Sc2Pt on ZnTe(001) by r2SCAN => interfacial energy 0.01 J m-2
HfNi2Si2/ZnO(10-10) by r2SCAN => interfacial energy 0.31 J m-2
Nb2AlC/Ge(001) by r2SCAN => interfacial energy 0.76 J m-2
PtSn/AlN(000-1) by r2SCAN => interfacial energy 2.19 J m-2
Ti2AlC/CdSe(0001) by r2SCAN => interfacial energy -0.72 J m-2
YGa6 on AlGaN2(10-10) by r2SCAN => interfacial energy 1.16 J m-2
TaRu on c-BN(001) by r2SCAN => interfacial energy 3.47 J m-2
GdB6 on GaN(10-10) by r2SCAN => interfacial energy 1.52 J m-2
Y3Si5 on Cd2SeTe(110) by r2SCAN => interfacial energy -0.30 J m-2
PdSb2/GaAs(001) by r2SCAN => interfacial energy 0.94 J m-2
YB12/α-Ga2O3(0001) by r2SCAN => interfacial energy -0.53 J m-2
ScPt3/AlGaSb2(110) by r2SCAN => interfacial energy 0.35 J m-2
PtGa2 on O-terminated diamond(001) by r2SCAN => interfacial energy -1.78 J m-2
Ru2Si on Si(001), with segregated Pt by r2SCAN => interfacial energy -0.41 J m-2
Zr5Te4 on SiGe(001) by r2SCAN => interfacial energy 0.72 J m-2
ZrSi on AlSb(110) by r2SCAN => interfacial energy 1.08 J m-2
Mo on 3C-SiC(001) by r2SCAN => interfacial energy 1.90 J m-2
Ni3Si/InGaP2(001) by r2SCAN => interfacial energy 0.61 J m-2
ErSi/Ge(111) by r2SCAN => interfacial energy 0.49 J m-2
VSi2/AlAs(001) by r2SCAN => interfacial energy 1.95 J m-2
LaPt5 on 6H-SiC(0001) by r2SCAN => interfacial energy 0.12 J m-2
Lu3Si5/Si(111), with interfacial S by r2SCAN => interfacial energy 0.02 J m-2
TaGe2 on Ge(110) by r2SCAN => interfacial energy 1.04 J m-2
Sr/SiGe(110) by r2SCAN => interfacial energy -0.83 J m-2